Simulation summary

clean (110) facet of Cu, reaction MoCl5 → MoCl4* + Cl* at a full inhibitor layer of butanethiol (bound by BuSH → C4H9S* + ½ H2; 5.6 per nm²), less one molecule per cell,, 1.08 nm² cell, gas at 10 Pa by transition-state theory on r2SCAN+rVV10 (remark: not checked against measurements; from a constrained structure, not a true saddle; the inhibitors move aside, over an unknown barrier; the top may be a constrained point on the way into the layer; with estimated vibrations) → log10(k_rev/s⁻¹) at 400 °C -3.4, log10 of the reactive sticking probability at 400 °C 0.0
bare TiN(100), reaction Ru(EtCp)(NC4H4) → C11H12NRu* + H* (by C-H scission, on the surface's metal atoms; Ru(EtCp)(NC4H4) = (ethylcyclopentadienyl)(pyrrolyl)ruthenium) at a full inhibitor layer of aniline (bound by aniline → C6H6N* + ½ H2; 4.5 per nm²), less one molecule per cell,, 1.78 nm² cell, gas at 10 Pa by transition-state theory on rev-vdW-DF2//r2SCAN+rVV10 (remark: not checked against measurements; other bonds change too; with estimated vibrations) → log10(k_rev/s⁻¹) at 250 °C 11.0
(2×1)-O/W(110) with 1/2 ML of O at 3-fold sites, reaction Hf(NMe2)4 → C8H23HfN4* + H* (by C-H scission, on the surface's metal atoms; Hf(NMe2)4 = tetrakis(dimethylamido)hafnium) at a full inhibitor layer of aniline (bound by aniline → C6H6N* + ½ H2; 3.5 per nm²), 1.70 nm² cell, gas at 10 Pa by transition-state theory on optB88-vdW//r2SCAN+rVV10 (remark: not checked against measurements; a product has no bond to the surface, and might desorb; with estimated vibrations) → log10(k_rev/s⁻¹) at 250 °C 2.2
bare Ru(0001), reaction Si(OH)(OtBu)3 → C12H27O4Si* + H* (by O-H scission; Si(OH)(OtBu)3 = tris(tert-butoxy)(hydroxy)silane) at a full inhibitor layer of aniline (bound by aniline → C6H6N* + ½ H2; 1.9 per nm²), less one molecule per cell,, 1.57 nm² cell, gas at 10 Pa by transition-state theory on r2SCAN+rVV10 (remark: not checked against measurements; an unconfirmed saddle; other bonds change too; with estimated vibrations) → log10(k_rev/s⁻¹) at 250 °C 11.2
amorphous HfO2 surface bearing 6.7 OH groups per nm², reaction C5H9O2* + H2O → tBuCOOH + OH* at a full inhibitor layer of pivalic acid (bound by tBuCOOH + OH* → C5H9O2* + H2O; 3.3 per nm²), 1.19 nm² cell, gas at 10 Pa by transition-state theory on r2SCAN+rVV10 (remark: this method missed its lab check on layers' densities and losses; a higher saddle may lie on the way; one patch of a glass that a learned potential made) → log10(k_rev/s⁻¹) at 250 °C 10.6, log10 of the reactive sticking probability at 250 °C -6.2